Calculated properties

When a 2D form of 1T-tin(IV) sulfide (2L) is calculated with rev-vdW-DF2, the electron affinity is 5.5 eV. Experiment gives SnS2 (P-3m1) an electron affinity of 4.16 eV (single crystal, 300 K, slight surface contamination, possible band bending, XPS and IPES).